First-principles data

ordered Al2.5In0.5GaN3As (Imm2) / DFT-PBEsol / average distance between Al and its 3 nearest neighbours: 1.960 angstrom
Al2BN3 (Amm2) / rev-vdW-DF2 / average distance between Al and its 3 nearest neighbours: 1.814 angstrom
AlB2N3 (Amm2) / r2SCAN+rVV10 / average distance between Al and its 3 nearest neighbours: 1.784 angstrom